ZrMo<sub>2</sub>Se<sub>4</sub>Te<sub>2</sub> (Cm), (010) in-plane biaxial strain of +3%, no out-of-plane cell relaxation by HISS+SOC -> computed band gap 0.0 eV
Nb3MoN4 (P-6m2), +1% biaxial strain in the (0001) plane by rev-vdW-DF2 -> density of states within about 0.2 eV of the Fermi level 0.304 states/eV per atom, energy relative to the unstrained cell 4.333 meV/atom, mean in-plane stress, positive in tension 6.695 GPa